Calculated properties

* β-Si3N4, vacant N site (Vac_N), charge state 0, total spin 1/2, N site with CN = 3 (avg. N–Si 1.73 Å), point group ≈ Cs: r²SCAN on HSE06 geometries total nitrogen spin population 0.30 electrons, total silicon spin population 0.70 electrons
* Si2N2O [Cmc21], N on O's site next to a vacancy of O, charge +2, spin 1/2, about Cs symmetry: r²SCAN on HSE06 geometries total nitrogen spin population 0.99 electrons, total oxygen spin population 0.01 electrons, total silicon spin population 0.00 electrons
* cassiterite (SnO2), O-site N (N_O), net charge +1, S = 1 spin state, roughly Cs-symmetric: DD-PBE0 on HSE06 geometries (remark: this charge is never the stable one) total nitrogen spin population 1.67 electrons, total oxygen spin population 0.34 electrons, total tin spin population -0.01 electrons
* wurtzite ZnO [P63mc], N on O's site next to N on O's site, charge +1, spin 1/2, about C1 symmetry: r²SCAN on HSE06 geometries (remark: this charge is never the stable one) total nitrogen spin population 0.76 electrons, total oxygen spin population 0.09 electrons, total zinc spin population 0.16 electrons
* diamond cubic Si, substitutional N neighboring substitutional Pt (N_Si–Pt_Si), 0 charge state, S = 1/2, symmetry close to C1: r²SCAN on HSE06 geometries (remark: this charge is never the stable one) total nitrogen spin population 0.02 electrons, total platinum spin population 0.24 electrons, total silicon spin population 0.74 electrons
* monoclinic ZrO2 [P21/c], O-site N (N_O), net charge +2, electron spin 1/2, host O site with 3 bonds to Zr averaging 2.09 Å, symmetry close to C1: r²SCAN on HSE06 geometries total nitrogen spin population 0.76 electrons, total oxygen spin population 0.23 electrons, total zirconium spin population 0.01 electrons
* α-quartz SiO2, O-site N neighboring O-site N (N_O–N_O), +1 charge state, S = 1/2, symmetry close to C1: r²SCAN on HSE06 geometries total nitrogen spin population 0.90 electrons, total oxygen spin population 0.08 electrons, total silicon spin population 0.02 electrons